Compound  Theory  Eckart tunneling coefficient of the highest-lying transition state at 100 °C  Eckart tunneling coefficient of the highest-lying transition state at 200 °C  Eckart tunneling coefficient of the highest-lying transition state at 300 °C  Eckart tunneling coefficient of the highest-lying transition state at 400 °C
the gas-phase protolysis Pt(CH3)2(CO)2 + CH3CH2OH → Pt(CH3CH2O)(CH3)(CO)2 + CH4  ωB97M-V//ωB97X-D3(BJ)  5.9  2.6  1.9  1.5
the gas-phase ligand exchange NbF5 + GeH4 → NbHF4 + GeH3F  ωB97M-V//ωB97X-D3(BJ)  1  1  1  1
vapor-phase conversion of Si(CH2CH3)3(CH3) and Zn(C2H5)2 into Si(CH2CH3)4 and Zn(C2H5)(CH3) by exchange of ligands  ωB97M-V//ωB97X-D3(BJ)  1  1  1  1
the gas-phase ligand exchange Sb(N(CH3)2)3 + Zn(C2H5)2 → Sb(N(CH3)2)2(C2H5) + Zn(N(CH3)2)(C2H5)  ωB97M-V//ωB97X-D3(BJ)  1  1  1  1
vapor-phase conversion of BBr3 and BCl3 into BBr2Cl and BBrCl2 by exchange of ligands  ωB97M-V//ωB97X-D3(BJ)  1  1  1  1
gas-phase addition of N2H4 to Mo((CH3)3CN)2(N(CH3)2)2 giving Mo((CH3)3CNH)((CH3)3CN)(N(CH3)2)2(NH2NH)  ωB97M-V//ωB97X-D3(BJ)  7.5  3.1  2.1  1.7
the gas-phase protolysis WOCl4 + CH3CH2OH → WO(CH3CH2O)Cl3 + HCl  ωB97M-V//ωB97X-D3(BJ)  1  1  1  1
gas-phase oxidative addition Rh(EtCp)(CO) + HF → RhH(EtCp)F(CO)  ωB97M-V//ωB97X-D3(BJ)  2.1  1.6  1.4  1.3